First-principles data

At the r2SCAN+rVV10 level, the reaction Ge2H6(g) → Ge2H5* + H* (dissociative adsorption) at facing atoms of two dimer rows (bare Si and bare Si) on adsorbate-free Si(001)-(2 × 1) (A_cell = 2.36 nm²) (remark: a state with two lone dangling bonds may have a lower, spin-polarized form) shows a length of the newly formed Ge–Si bond in the product of 2.38 Å and a length of the newly formed H–Si bond in the product of 1.49 Å.